Simulation summary

Within r²SCAN on r²SCAN+rVV10 geometries, a surface Y atom (bonded to 5 O, and to 2 O of the adsorbate; 1.4 Å below the adsorbate-free surface's top heavy atom) beside reacted acetylacetone (enol) (split into C5H7O2 (on Y) and H (on O)) on hydroxylated cubic bixbyite Y2O3(111) (3.1 bridging OH/nm²) (0.52 nm⁻² coverage) (remark: other products may be lower) is found to have a net Bader charge of the yttrium atom in the ground state of 2.25 e and a Q_Bader of Y (final state, incl. core-hole charge) of 2.57 e. Within r2SCAN, Mg on Ti's site next to Y on Ti's site in anatase TiO2 in I41/amd (charge -1, atom: Y with 6 O at 2.12 to 2.27 Å, part of the defect) is found to have a net Bader charge on Y in the ground state of 2.22 e.